Computed values

* glassy (In2O3)0.562(SiO2)0.344(GeO2)0.094: r²SCAN+rVV10 (remark: a learned potential made the glass; this method failed its lab check; its conductivities tend to be low) 600 K thermal conductivity by the Allen-Feldman (AF) method 0.749 W m⁻¹ K⁻¹